Computed values

Calculations on MgHgZn2TeSe3 (space group Cm) with DFT (r2SCAN) yield a crystal density of 5.610 g cm⁻³, an average nearest-neighbor distance ⟨dNN⟩ of 2.532 Å, a cell parameter a of 8.363 Å, a cell parameter along the b axis of 8.426 Å, a c of 7.351 Å and an angle β between the conventional lattice vectors a and c of 124.6 deg.

Calculations on trigonal SnPAsO₆ (space group P312, no. 149) with DFT (r2SCAN) yield a crystal density of 5.069 g cm⁻³, an average nearest-neighbor distance ⟨dNN⟩ of 1.817 Å, a cell parameter a of 4.721 Å, a c of 5.441 Å and an average P-site bond length (6 nearest neighbors) of 1.718 Å.